DFT results

With r²SCAN on r²SCAN+rVV10 geometries, we obtain for a Cl atom (bonded to Zr; one of 2 alike) of intact adsorbed ZrCl4 on HfO2(001) (monoclinic, fluorinated, bridging F: 7.6 nm⁻²) (at a coverage of 0.95/nm²) (remark: one of several forms of this termination; the surface is metastable, as it has a lower form) a Bader charge of Cl (ground state) of -0.58 e, a Bader charge of Cl (with the core hole, counting its charge) of 0.10 e, an adsorbate's gain of Bader electrons with the core hole (which overstates the charge transfer) of 0.17 and a range of the initial-state Cl 2p3/2 shifts over the like atoms (highest less lowest) of 0.26 eV.

Calculations on NiCp(NO) adsorbed on Ni-terminated δ-Ni2Si(100) (axes b < a < c) precovered with 2.9 N(CH3)2 per nm² (1.05 nm² cell) with optB88-vdW//rev-vdW-DF2 (remark: the same calculation in rev-vdW-DF2 missed its lab check on clean surfaces; the layer rearranges into a higher form than its reference, and a lower one may exist; an adsorbate's ring lies on the surface, and has nearly left its metal) yield an adsorption energy (negative if bound) of -2.15 eV and a change in adsorption energy from the clean surface (positive if weaker) of 0.72 eV.

Calculations on the reaction HCl(g) → HCl(surface, split or whole) on previously adsorbate-free (111) face of Cu2O loaded with 7.3 HCl per square nanometer (surface area of 1.24 nm² per cell) with (RPA+rSE)@PBEsol//r²SCAN+rVV10 (remark: not checked against measurements; a rebuilt layer, which a real surface needn't reach) yield a mean reaction energy (from zero up to this coverage) of -1.56 eV.

Calculations on the Ge-Si bond-breaking step in wet etching of SiGe (modeled by the GeH2(SiH3)-SiH3 cluster) by liquid water (no extra explicit H2O, [etchant] = 1 M, direct route, no adduct) with ωB97M-V/SMD//B3LYP-D4 (remark: this method missed its lab check; the change with temperature is unreliable; ωB97M-V's barriers for Ge and SiGe are far above those from measured etch rates) yield a Gibbs energy barrier at 80 °C (largest rise from the reactants or any minimum reached first) of 219.2 kJ/mol, a log10 of the Eyring rate per bond in s⁻¹ (80 °C, in pure water) of -19.6, a Gibbs energy barrier at 160 °C (largest rise from the reactants or any minimum reached first) of 225.8 kJ/mol and a log10 of the Eyring rate per bond in s⁻¹ (160 °C, in pure water) of -14.3.

Calculations on P on Si's site next to Sn on Si's site in alpha-quartz SiO2 (space group P3221) (net spin 0 μB at charge +1 and 1 μB at charge 0) with r²SCAN (remark: such values missed their lab check) yield a relaxation energy (charge +1, from the geometry of charge 0) of 1.99 eV and a relaxation energy (charge 0, from the geometry of charge +1) of 1.65 eV.

Calculations on monolayer α-In2Se3-type In2Se2Te whose planes run Se, In, Se, In, Te from the bottom (polar form: fourfold metal down, structure: reversed, fourfold metal up, lattice of the polar form) with LDA (remark: not checked against measurements) yield an electrostatic potential step (vacuum above minus below) of 1.426 V.

Calculations on an O atom (bonded to 1 In and 2 Ga; 2.87 Å from the defect) at interstitial H (charge +1; as a hydroxyl; nearest metals Ga at 2.5 Å, In at 2.6 Å, Ga at 2.6 Å, In at 2.6 Å and Ga at 2.7 Å) in amorphous In-Ga-O with In:Ga = 1:5 with LAK on r²SCAN geometries (remark: such values missed their lab check; a learned potential made the glass) yield a quadrupole coupling C_Q of ¹⁷O of 5.65 MHz.

Calculations on an Os substitutional on Ga (Os_Ga) in wurtzite GaN (space group P63mc, #186) (charge 0, spin 1/2, about Cs symmetry, nucleus: Ga with 4 N at 1.92 to 1.95 Å, 3.36 Å from the atom with the most spin, mean of 2 alike) with r²SCAN on HSE06 geometries (remark: the isotropic part lacks core polarization; in a test radical the isotropic part was over 25% off the all-electron value) yield an isotropic ⁶⁹Ga hyperfine coupling a of 141 MHz and an axial ⁶⁹Ga hyperfine coupling b (A∥ = a + 2b) of 5.34 MHz.